Computed values

layered hexagonal phase of AlN containing zinc at 16.7% and hafnium at 16.7% of the cation sites, constrained to stay flat, clamped to the wurtzite phase's (0001) plane at -3% biaxial strain, one quasi-random Al32Zn8Hf8N48 cell; HSE06 on r2SCAN+rVV10 geometries (remark: not checked against measurements); highest filled level relative to the wurtzite film's (aligned at the anions) 0.09 eV; lowest empty level relative to the wurtzite film's (aligned at the anions) 0.38 eV
layered hexagonal phase of AlN containing magnesium at 8.33% and titanium at 8.33% of the cation sites, constrained to stay flat, clamped to the wurtzite phase's (0001) plane at -2% biaxial strain, one quasi-random Al40Mg4Ti4N48 cell; HSE06 on r2SCAN+rVV10 geometries (remark: not checked against measurements); highest filled level relative to the wurtzite film's (aligned at the anions) 1.32 eV; lowest empty level relative to the wurtzite film's (aligned at the anions) 0.33 eV
layered hexagonal (held flat) AlN with Ca on 16.7% of the cation sites and Si on 16.7% of the cation sites, clamped to the wurtzite phase's (0001) plane at -2% biaxial strain, one quasi-random Al32Ca8Si8N48 cell; HSE06 on r2SCAN+rVV10 geometries (remark: not checked against measurements); highest filled level relative to the wurtzite film's (aligned at the anions) -0.01 eV; lowest empty level relative to the wurtzite film's (aligned at the anions) -1.670 eV
layered hexagonal phase of AlN containing zinc at 16.7% and zirconium at 16.7% of the cation sites, constrained to stay flat, clamped to the wurtzite phase's (0001) plane at +1% biaxial strain, one quasi-random Al32Zn8Zr8N48 cell; HSE06 on r2SCAN+rVV10 geometries (remark: not checked against measurements); highest filled level relative to the wurtzite film's (aligned at the anions) 0.65 eV; lowest empty level relative to the wurtzite film's (aligned at the anions) -0.54 eV
layered hexagonal phase of AlN containing zinc at 8.33% and hafnium at 8.33% of the cation sites, constrained to stay flat, clamped to the wurtzite phase's (0001) plane at +3% biaxial strain, one quasi-random Al40Zn4Hf4N48 cell; HSE06 on r2SCAN+rVV10 geometries (remark: not checked against measurements); highest filled level relative to the wurtzite film's (aligned at the anions) 0.63 eV; lowest empty level relative to the wurtzite film's (aligned at the anions) 0.34 eV
layered hexagonal phase of GaN containing calcium at 8.33% and hafnium at 8.33% of the cation sites, constrained to stay flat, clamped to the wurtzite phase's (0001) plane at -2% biaxial strain, one quasi-random Ga40Ca4Hf4N48 cell; HSE06 on r2SCAN+rVV10 geometries (remark: not checked against measurements); highest filled level relative to the wurtzite film's (aligned at the anions) 0.07 eV; lowest empty level relative to the wurtzite film's (aligned at the anions) -0.15 eV
layered hexagonal (held flat) AlN with Mg on 16.7% of the cation sites and Si on 16.7% of the cation sites, clamped to the wurtzite phase's (0001) plane at +1% biaxial strain, one quasi-random Al32Mg8Si8N48 cell; HSE06 on r2SCAN+rVV10 geometries (remark: not checked against measurements); highest filled level relative to the wurtzite film's (aligned at the anions) 0.71 eV; lowest empty level relative to the wurtzite film's (aligned at the anions) 0.77 eV